First-principles data

| formula | case | theory | remark | ⁶⁷Zn quadrupole coupling C_Q (eQV_zz/h) [MHz] |
|---|---|---|---|---|
| In-Zn-O in the amorphous phase (In:Zn at. ratio 1:2) | Zn atom (bonded to 4 O; 3.72 Å from the defect) at an O vacancy with two H 4.3 Å away (charge 0; as two H on metals; the missing O was bonded to 4 In; the metals nearest to the vacant site are In at 2.2 Å, In at 2.7 Å, In at 2.7 Å, In at 2.9 Å and Zn at 3.0 Å) | LAK on r2SCAN geometries | such values missed their lab check; a learned potential made the glass; includes a lasting rearrangement of the glass | 11.1 |
| Ga-Zn-O in the amorphous phase (Ga:Zn at. ratio 1:5) | Zn atom (bonded to 4 O at 1.94 to 2.04 Å), sample 4, generated by quenching, no defect introduced | HSE06 on r2SCAN geometries | such values missed their lab check; a learned potential made the glass | 24.2 |